| crystal | space group | system | functional | result |
|---|---|---|---|---|
| SnMo2ReS8 | No. 156 | - | DFT (LDA) | density of states within about 0.4 eV of the Fermi energy 0.284 states/eV per atom |
| Ba2CaCl6 | I4/mmm | - | DFT (PBEsol) | computed band gap Eg 4.5 eV |
| PtPdTe4 | No. 10 | - | DFT (PBEsol) | shortest Pt nearest-neighbour distance 2.681 Å; longest center-to-vertex distance in the Pt coordination polyhedron 2.696 Å |
| TiTa2Al9 | No. 69 | +1.5% biaxial strain in the (001) plane | DFT (r2SCAN) | density of states within about 0.4 eV of the Fermi energy 0.251 states/eV per atom; strain energy per atom 7.316 meV per atom; mean in-plane stress (negative in compression) 4.851 GPa |